First-principles data

compound	space group	method	volume [Å³ per atom]
HfTaNiP	P21/m	r²SCAN	15.1
tetragonal CsRb2Ca2Cl7	No. 139	r²SCAN+rVV10	31.9
tetragonal RbLi2TeI	No. 107	r²SCAN+rVV10	31.3
trigonal V2W3Cr4	No. 164	r²SCAN	13.5
tetragonal WNi9Ge2	No. 123	r²SCAN	11.3
rhombohedral VMnCo4Si2	No. 166	r²SCAN	11.1
cubic Ta3CoGa2C	No. 227	r²SCAN	13.6
tetragonal Mn6Ge2N	No. 115	r²SCAN	13.7